1. Mo(110) (clean surface), Cl atom (in Cl4Mo; bonded to Mo, and to 3 Mo of the surface; one of 2 alike) of the adsorbed product of the step MoCl5 → MoCl4* + Cl*, coverage = 0.89/nm2: r2SCAN ΔSCF on r2SCAN+rVV10 geometries (remark: its lab check passed, but had no case like this; the product may have lower forms) binding energy of the Cl 2p3/2 photoemission line (zero at the Fermi level, calibrated using one measured line) 199.45 eV
2. InP [F-43m, cubic], ordered alloy with Ga substituting for 1 of 8 In atoms, In7GaP8 (F-43m), uncharged cell, pure shear stress on (111) along [11-2], other stresses zero: r2SCAN meta-GGA energy increase ΔE relative to the unsheared crystal at 21% shear strain 77.9 meV atom⁻¹, energy increase ΔE relative to the unsheared crystal at 24.5% shear strain 101.6 meV atom⁻¹, energy increase ΔE relative to the unsheared crystal at 28% shear strain 126.9 meV atom⁻¹, energy increase ΔE relative to the unsheared crystal at 31.5% shear strain 153.7 meV atom⁻¹, energy increase ΔE relative to the unsheared crystal at 35% shear strain 181.3 meV atom⁻¹, energy increase ΔE relative to the unsheared crystal at 38.5% shear strain 209.3 meV atom⁻¹
3. the reaction CF3C(O)2CHC(O)O* → CF3C(O)O* + CHC(O)O* on Cu(111): rev-vdW-DF2 r‡(C–C), breaking bond 2.10 angstrom, rigid-slab imaginary frequency at the first-order saddle point, given as a positive number 344 1/cm, Q_ads^TS (Bader, net) -2.00 e, E_ZPE(TS) − E_ZPE(IS) -0.07 eV
4. exposed (100) plane of delta-phase ZnCl2, reaction Zn* + 2 Cl* + H(Me2amd)(g) → Zn vacancy + ZnCl(Me2amd)(g) + HCl(g) (Me2amd = N,N'-dimethylacetamidinate) at a top Zn atom (originally bonded to 4 Cl), cell area 1.82 nm²: RPBE//r2SCAN+rVV10 (remark: r2SCAN+rVV10 missed its lab check on which materials etch) net reaction energy per atom removed 1.80 eV